In the lab, NbC (Fm-3m) shows a work function of 3.8 eV. At the GGA-PBE level, a (001) slab of rock-salt columbium carbide (11.2 Å film) shows a work function of 3.71 eV.
According to PET-OMat-S (machine-learned potential), a neutral S-site vacancy (VS) in antifluorite dilithium sulfide (48-atom cell, S-rich) has a formation energy of 4.89 eV.
According to GGA-PBEsol, a (110) slab of L21 Mn2VSi (7.9 Å film) (remark: doubtful) has a density of states within about 0.2 eV of the Fermi level of 0.706 states/eV per atom, a spin polarisation near the Fermi level of -26.51 % and a largest spin moment on one atom of 1.732 μB.
According to revPBE, a (111) surface slab of columbium (about 10 Å thick, with Au for the outermost Nb) (remark: doubtful) has a density of states within about 0.2 eV of the Fermi level of 1.064 states/eV per atom.
When MgO (Fm-3m) is measured, the mean surface energy is 1 J/m² (298 K, in vacuum). According to rigid-ion Morse (force field), a (110) slab of periclase (magnesium monoxide) (7.4 Å film) has a surface energy of 2.02 J/m2.
At the GGA-PBEsol level, CrCo2 (I4/mmm) shows a formation energy of 0.06 eV/atom.
According to GGA-PBEsol, a (010) slab of WHfO4 (Cmmm) (10.4 Å film) (remark: doubtful: the run may have ended in a false, metastable or unconverged electronic or spin state) has a work function of 3.51 eV.
At the GGA-PBEsol level, a neutral Sb-site vacancy (VSb) (13-fold site) in Ag3Co3Sb2 (P4mm) (32-atom cell) shows a mean outward shift of the defect site's first shell of neighbours of -0.063 Å and a largest shift of a host atom of 0.222 Å.
At the GGA-PBE level, a (0001) slab of akimotoite (magnesium metasilicate) (9.2 Å film) shows an electron affinity of 1.17 eV.
According to GGA-PBEsol, Zr3Hf3SiC2N3 (Cm) has a density of states within about 0.4 eV of the Fermi level of 0.280 states/eV per atom.
According to GGA-PBE, B1 yttrium monoantimonide has a density of states within about 0.4 eV of the Fermi level of 0.159 states/eV per atom.
At the r²SCAN level, the (100) surface of Ti2SiGe3 (C2) (6.5 Å film) (remark: doubtful: it includes the strain energy of another functional's geometry) shows a surface energy of 1.55 J/m2.
At the HSEsol level, the (001) surface of BeO (P42/mnm) (8.1 Å film) shows an ionization energy of 8.29 eV.
According to HSE06@PBE, a neutral Ge vacancy in α-quartz GeO2 (P3221) (27-atom cell) has a theoretical gap between filled and empty levels of 2.251 eV, a net spin moment of the cell of 4 μB and a largest spin moment on one atom of 0.625 μB.
At the PBE+D3(BJ) level, a neutral W vacancy (site 2 of 3) in W3MoSe8 (Pmm2) (24-atom cell) shows a mean outward shift of the defect site's first shell of neighbours of -0.038 Å and a largest shift of a host atom of 0.052 Å.
According to GGA-PBE, a neutral Zr vacancy in CdZrSb2 (P3m1) (36-atom cell, from the pure elements) has a formation energy of 1.69 eV.
At the rev-vdW-DF2 level, a 2D sheet of WSeTe (Pnnm) (1 layer) shows a mean distance to the nearest neighbour of 2.606 Å, a height between the outermost atoms of 3.795 Å, a lattice constant a of 3.414 Å and a lattice constant b of 5.886 Å.
According to WC, a (0001) slab of Ag3Zn (P63/mmc) (4.6 Å film) (remark: doubtful: it includes the strain energy of another functional's geometry) has a surface energy of 0.92 J/m2.
At the PET-OMat-S+D3(BJ) (machine-learned potential) level, a 2D sheet of Mo2Se3Te (Cm) (1 layer) shows a formation energy of -0.46 eV/atom.
According to GGA-PBEsol, a (001) slab of Cu2Co (I4/mmm) (16.5 Å film) has a work function of 4.74 eV.
At the SevenNet-0+D3(BJ) (machine-learned potential) level, ZnCdGeSiO6 (R3) shows a formation energy of -1.87 eV/atom.
At the GGA-PBEsol level, a neutral Be-on-Ge antisite defect (BeGe) (site 2 of 2) in BeGeAsP (Pm) (32-atom cell, from the pure elements) (remark: doubtful: it includes the strain energy of another functional's geometry) shows a formation energy of 0.57 eV.
According to DFT-LDA, SnGa (I-4m2) has a density of states within about 0.4 eV of the Fermi level of 0.507 states/eV per atom.
In the lab, ZrO2 (tetragonal, P42/nmc) shows a mean surface energy of 0.9 J/m² (powder, nanostructure, surface enthalpy, nanocrystalline, area from XRD crystallite size, oxide melt solution calorimetry). According to rigid-ion Morse (force field), a (100) slab of zirconium(IV) oxide (P42/nmc) (8.9 Å film) (remark: doubtful) has a surface energy of 2.47 J/m2.
At the PBE+D3 level, Cu3InO2 (R-3m) shows a density of states within about 0.2 eV of the Fermi level of 0.087 states/eV per atom.
At the r²SCAN level, Mg2GeSiN4 (P21) shows a formation energy of -1.05 eV/atom.
At the GGA-PBE level, the (100) surface of D022 VAl3 (I4/mmm) (7.5 Å film) shows a density of states within about 0.2 eV of the Fermi level of 0.612 states/eV per atom, a spin polarisation near the Fermi level of -11.82 % and a largest spin moment on one atom of 0.977 μB.
At the HSE06@PBE level, a (010) slab of Ge3SSeTe (Cm) (4.0 Å film) shows a theoretical band gap of 1.52 eV.
According to RPBE, a (010) slab of Ga4PAsSb2 (Cm) (6.2 Å film) has an ionization energy of 4.67 eV.
According to DFT-LDA, a (010) slab of M'-type yttrium orthotantalate (10.8 Å film) has an ionization energy of 7.80 eV.
At the HSE level, a 2D sheet of BiLaI6 shows a theoretical widest gap near the Fermi level of 3.898 eV and a theoretical gap between filled and empty levels of 3.898 eV.
At the r²SCAN level, Sn at the Sb position (SnSb) (site 2 of 3) in a sheet of BiSb3S3Te3 (1 in 6) (remark: doubtful: the moment doesn't fit the electron count, so bands are partly filled on this k-mesh) shows a net spin moment of the cell of 0.556 μB and a largest spin moment on one atom of 0.100 μB.